formula  case  theory  remark  result
amorphous InGaZnO4  O atom (bonded to 2 In, 1 Ga and 1 Zn; 2.94 Å from the defect) at an O vacancy holding one H (charge +1; as H on metal; the missing O was bonded to 1 In, 1 Ga and 1 Zn; nearest metals Zn at 1.9 Å, Ga at 2.0 Å, In at 2.2 Å, Ga at 2.6 Å and Ga at 2.9 Å)  DFT (r2SCAN)  such values missed their lab check; a learned potential made the glass; the sign means little, as η is near 1  ¹⁷O quadrupole coupling constant (C_Q) 1.33 MHz; quadrupole asymmetry parameter η 0.92
amorphous multicomponent oxide with In, Ga and Zn cations in a mole ratio of 4:2:3  O atom (bonded to 1 In, 1 Ga and 2 Zn; 2.86 Å from the defect) at an O vacancy holding two H (charge 0; as two H on metals; the missing O was bonded to 3 In; nearest metals In at 2.0 Å, In at 2.2 Å, In at 2.3 Å, Ga at 3.0 Å and Zn at 3.1 Å)  LAK on r2SCAN geometries  such values missed their lab check; a learned potential made the glass  ¹⁷O quadrupole coupling constant (C_Q) 2.21 MHz